Computed values

HSE06-D3(BJ)//r²SCAN+rVV10 predicts that the etch step *PH2 + *PH → *P + PH3(g) (PH3 forming from PH2 and a neighbouring PH; once the site has reacted with 3 HF) on bare GaP(110) (1.25 nm² cell) (remark: not checked against measurements; a better way to the gas may need less; the initial surface may have a lower form) has an overall energy barrier (largest increase from any state to a subsequent one, including desorption) of 1.99 eV.
RPBE//r²SCAN+rVV10 predicts that the ligand transfer F* + BCl3 → Cl* + BFCl2, which hands Cl to a top Al atom (originally bonded to 5 F; already with 1 Cl in place of as many F) on fivefold-coordinated site on the α-AlF3 (01-12) surface (1.92 nm² supercell) (remark: r2SCAN+rVV10 missed its lab check on barriers; a higher saddle may lie on the way; a more strongly bound state lies off this path; no saddle was found; other bonds change too; the ligand ends on another atom) has an overall barrier including desorption (largest rise from any state to a later one) of 0.52 eV.
rev-vdW-DF2//r²SCAN+rVV10 gives the reaction O-Cr(acac)2* + H2O → O-Cr(OH)(acac)* + Hacac (co-reactant's ligand exchange; following O-H* + Cr(acac)3 → O-Cr(acac)2* + Hacac; the grafted Cr is bonded to one O and one OH of the surface) on α-cristobalite SiO2(101) terminated by 4.9 non-geminal single silanol groups per nm² (1.63 nm² supercell) (remark: r2SCAN+rVV10 missed its lab check on barriers; a lower path may exist; the path ends above the lowest product, and the step's own rise may be far lower; the saddle may be that of another motion) an overall energy barrier including desorption (largest rise from any state to a later one) of 2.61 eV.
r²SCAN+rVV10 on rescaled rev-vdW-DF2 geometries gives inward diffusion of H at the Si/Ti-terminated TiSi(210) surface (axes b < c < a, the most weakly bound atom of an adsorbed layer of 10.3 H atoms/nm² (10 per cell), with the others left on the surface, from its most stable site up to 2.15 Å deep to that 2.15 to 4.3 Å deep) (remark: not checked against measurements; the saddle leads to a state with another adatom moved) an Ea (overall, without ZPE) of 0.91 eV.
BEEF-vdW on rescaled rev-vdW-DF2 geometries gives outward hopping of atomic H at the Ru(10-10) facet (initial state: most stable site 2.15–4.3 Å deep, final state: most stable subsurface site down to 2.15 Å, moving atom: the most weakly adsorbed of 7 H per cell (10.1 nm⁻²), others remain adsorbed) (remark: not checked against measurements; the saddle leads to a state with another adatom moved) an Ea (overall, without ZPE) of 0.72 eV.
RPBE//r²SCAN+rVV10 gives the etch step *NH2 + *NH → *N + NH3(g) (NH3 forming from NH2 and a neighbouring NH; once the site has reacted with 3 HBr) on unpassivated AlN(10-10) surface (cell area 0.93 nm²) (remark: not checked against measurements; a better way to the gas may need less; the initial surface may have a lower form) an overall energy barrier (largest increase from any state to a subsequent one, including desorption) of 3.28 eV.
BEEF-vdW on rescaled rev-vdW-DF2 geometries gives near-surface N diffusion into the Si-terminated NbSi2(10-12) slab (weakest-bound of 10 N adatoms per supercell (9.8 atoms/nm²), from its preferred subsurface site in the top 2.15 Å to its preferred site 2.15 to 4.3 Å below the surface, others still adsorbed) (remark: not checked against measurements; the layer reconstructs the surface, and other reconstructions may be lower) an Ea (overall, without ZPE) of 1.85 eV.
r²SCAN+rVV10 on rescaled rev-vdW-DF2 geometries predicts that chlorine ingress at the Al/Sc-terminated (111) face of Al3Sc (1.1 chlorine atoms per square nanometre, from its most stable site on the surface to its most stable site 2.15 to 4.3 Å down) (remark: not checked against measurements; the saddle leads to a state with a displaced host atom) has an Ea (overall, without ZPE) of 5.62 eV.